First-principles data

With PBE+D3, we obtain for Ga2TeSe [P-6m2] a cell volume per atom of 27.9 Å3/atom.
With DFT-LDA, we obtain for the InGaAlAs3 (11-20) surface [#156] (t_film = 4.1 Å) (remark: doubtful: it includes the strain energy of another functional's geometry) a surface energy γ of 0.62 J/m^2.
Calculations on the (110) surface of CdHgTe2 [Pmc21] (11.9 Å film) with r2SCAN meta-GGA yield a nearest-neighbor distance averaged over all atoms of 2.792 Å, a vertical distance between the film's topmost and bottommost nuclei of 9.911 Å and a minimum atomic pair distance r_min of 2.718 Å.
Calculations on palladium [#225] with DFT (PBEsol) yield an a of 3.881 Å. Measurements on it find a = 3.89 Å (cubic).
With DFT (PBEsol), we obtain for the cubic boron nitride (110) surface (t_film = 5.1 Å) an EA of 4.06 eV. Measurements on BN (cubic, F-43m) find an electron affinity of -0.3 eV.
Calculations on the MnP-type palladium monogermanide (010) surface (t_film = 5.4 Å) with DFT (PBE) yield a D(E) averaged from about 0.4 eV below to about 0.4 eV above EF of 0.445 states/eV per atom.
With r2SCAN meta-GGA, we obtain for Cd4TeSe3 [#215] a theoretical electronic band gap of 0.94 eV.
Calculations on the (11-20) surface of LiNbO2 [P63/mmc] (4.4 Å film) with DFT (PBE) yield an E_vac − EF of 2.96 eV.